DFT results

HISS run on monoclinic Sc4As2SeS (P2/m, No. 10), point defect Cl_{S}, 1 in every 4 substituted finished: DOS within ~0.4 eV of E_F = 0.333 states/eV per atom
AM05 run on Pd5ZnP (P4/mmm), As substituting for P, 1 in 4 finished: DOS within ~0.4 eV of E_F = 0.498 states/eV per atom
r2SCAN+SOC run on tetragonal Ba2Pt4Ga3Sn (P-4m2, No. 115), point defect Sn_{Pt}⁰ (site 2 of 3), calculated in a cell of 30 atoms finished: DOS within ~0.4 eV of E_F = 0.464 states/eV per atom
SOGGA run on cubic Ti3Te (Pm-3n, No. 223), point defect Te_{Ti}⁰, calculated in a cell of 32 atoms finished: DOS within ~0.4 eV of E_F = 1.183 states/eV per atom
HSE06 hybrid DFT run on CaTi2O4 (Cmcm), Te substituting for Ti, 1 in 12 (remark: doubtful: the cell isn't fully relaxed) finished: DOS within ~0.4 eV of E_F = 0.056 states/eV per atom
HSE06 hybrid DFT run on tetragonal Zr4InGe (P4/mcc, No. 124) finished: DOS within ~0.4 eV of E_F = 0.657 states/eV per atom
HSE06 hybrid DFT run on orthorhombic AuCu (Pmma, No. 51), point defect Au_{Cu}⁰, calculated in a cell of 32 atoms finished: DOS within ~0.4 eV of E_F = 0.217 states/eV per atom
r2SCAN+SOC run on rhombohedral Ti2Hf2MoC5 (R-3m, No. 166), point defect Zr_{Hf}, 1 in every 8 substituted finished: DOS within ~0.4 eV of E_F = 0.226 states/eV per atom
DFT-LDA run on cubic Laves phase NbCr2 finished: DOS within ~0.4 eV of E_F = 1.166 states/eV per atom
rev-vdW-DF2 run on tetragonal V2Cr3 (I4/mmm, No. 139), point defect Ta_{V}, 1 in every 10 substituted finished: DOS within ~0.4 eV of E_F = 0.786 states/eV per atom
HSE06 hybrid DFT run on HfZr3N2 (P-3m1), neutral Hf vacancy, 36-atom cell finished: DOS within ~0.4 eV of E_F = 0.515 states/eV per atom
DFT (PBEsol) run on orthorhombic CoFeNiO4 (Imma, No. 74), point defect V_{O}⁰ (next to 2 Co, 1 Fe and 1 Ni), calculated in a cell of 28 atoms (remark: doubtful) finished: DOS within ~0.4 eV of E_F = 0.440 states/eV per atom, electron spin polarization in an energy window around E_F = -43.57 %, net μ_spin per cell = 12 Bohr magnetons, maximum site-projected spin moment = 3.280 Bohr magnetons
DFT-LDA run on rhombohedral Sc2Co3Pt (R-3m, No. 166), point defect O_{i}⁰, calculated in a cell of 24 atoms finished: DOS within ~0.4 eV of E_F = 1.056 states/eV per atom, electron spin polarization in an energy window around E_F = -23.82 %, net μ_spin per cell = 7.065 Bohr magnetons, maximum site-projected spin moment = 0.697 Bohr magnetons
HSE06 hybrid DFT run on tetragonal Sr2Pd2Ag (P4/mbm, No. 127), point defect Pt_{Pd}, 1 in every 12 substituted finished: DOS within ~0.4 eV of E_F = 0.379 states/eV per atom
GFN1-xTB (tight binding) run on monoclinic Ge2Si3C3 (Pm, No. 6), point defect In_{Ge} (site 2 of 2), 1 in every 8 substituted finished: DOS within ~0.4 eV of E_F = 0.135 states/eV per atom
HSE06 hybrid DFT run on tetragonal Fe2B (I4/mcm), Cd substituting for Fe, 1 in 16 finished: DOS within ~0.4 eV of E_F = 0.279 states/eV per atom, electron spin polarization in an energy window around E_F = -10.98 %, net μ_spin per cell = 39.25 Bohr magnetons, maximum site-projected spin moment = 2.992 Bohr magnetons
HSE06 hybrid DFT run on monoclinic Pd3Ag2Al (C2/m, No. 12), point defect V_{Ag}⁰ (site 2 of 3), calculated in a cell of 36 atoms finished: DOS within ~0.4 eV of E_F = 0.211 states/eV per atom
r2SCAN meta-GGA run on tetragonal Mg6VCrO8 (P4/mmm, No. 123) finished: DOS within ~0.4 eV of E_F = 0.064 states/eV per atom, electron spin polarization in an energy window around E_F = 98.40 %, maximum site-projected spin moment = 3.375 Bohr magnetons
r2SCAN+SOC run on fcc aluminum, point defect Ta_{Al}, doped with 1.85% tantalum (remark: doubtful: the k-mesh, or the interpolation on it, may be too coarse) finished: DOS within ~0.4 eV of E_F = 0.347 states/eV per atom
TM run on trigonal AgAl5 (P3m1, No. 156), point defect Au_{Ag} (site 2 of 2), 1 in every 8 substituted finished: DOS within ~0.4 eV of E_F = 0.370 states/eV per atom
HSE12 run on monoclinic FePd3Ni2 (P2/m, No. 10) (remark: doubtful: it relaxed to a cell whose proportions differ from the given one's by over 8%) finished: DOS within ~0.4 eV of E_F = 0.298 states/eV per atom, electron spin polarization in an energy window around E_F = -47.02 %, maximum site-projected spin moment = 3.709 Bohr magnetons
r2SCAN+rVV10 run on Nb2VS6 (Cm) finished: DOS within ~0.4 eV of E_F = 0.298 states/eV per atom, electron spin polarization in an energy window around E_F = -57.22 %, maximum site-projected spin moment = 1.389 Bohr magnetons
DFT-LDA run on MgB (R-3m) finished: DOS within ~0.4 eV of E_F = 0.224 states/eV per atom
DFT (PBEsol) run on tetragonal La2AuGa7 (P-4m2, No. 115), point defect Cu_{Au}, 1 in every 4 substituted finished: DOS within ~0.4 eV of E_F = 0.314 states/eV per atom
HSE06 hybrid DFT run on B1 hafnium nitride finished: DOS within ~0.4 eV of E_F = 0.262 states/eV per atom
r2SCAN meta-GGA run on trigonal Pd6Ge2As (P31m, No. 157), point defect Al_{Ge}, 1 in every 12 substituted (remark: doubtful) finished: DOS within ~0.4 eV of E_F = 0.238 states/eV per atom
r2SCAN+rVV10 run on Ta2MoGa (P4/mmm) finished: DOS within ~0.4 eV of E_F = 0.528 states/eV per atom
r2SCAN meta-GGA run on RuCo2NiAl4 (P4/mmm), Pd substituting for Ru, 1 in 4 finished: DOS within ~0.4 eV of E_F = 0.403 states/eV per atom
HSE06 hybrid DFT run on hexagonal PuH3 (plutonium trihydride) (P63/mmc, No. 194), point defect C_{H} (9-fold site), doped with 5.56% carbon (remark: not the ground state) finished: DOS within ~0.4 eV of E_F = 0.018 states/eV per atom, net μ_spin per cell = 27 Bohr magnetons, maximum site-projected spin moment = 4.146 Bohr magnetons
r2SCAN meta-GGA run on tetragonal Y5Ag2In (I4/mcm, No. 140) finished: DOS within ~0.4 eV of E_F = 1.108 states/eV per atom
r2SCAN meta-GGA run on tetragonal VWCr2 (P4/mmm, No. 123), point defect Nb_{W}, 1 in every 8 substituted finished: DOS within ~0.4 eV of E_F = 0.634 states/eV per atom
SG4 run on trigonal NiZn2Al6 (P31m, No. 157), point defect Ni_{Al}⁰ (4-fold site), calculated in a cell of 27 atoms finished: DOS within ~0.4 eV of E_F = 0.375 states/eV per atom